Calculated properties

According to r2SCAN+rVV10, XeF$_{2}$ on trimethylsilylated α-cristobalite SiO$_{2}$(101) (2.4 OSiMe3 and 2.4 OH per nm²) (non-dissociative adsorption, θ = 0.61 nm⁻²) (remark: not checked against measurements; distant slab atoms move, so it may depend on the cell's size; one of several forms of this termination; at best metastable, as a reacted form is lower in r2SCAN+rVV10) has an adsorption energy (negative if bound) of -0.61 eV.